Calculated properties

| Compound | Symmetry | Functional | Bulk elastic modulus [GPa] |
|---|---|---|---|
| Y3GaN2 | P6_3/mmc | r²SCAN+rVV10 | 115 |
| CuHf3N2 | P6_3/mmc | DFT-r2SCAN | 197 |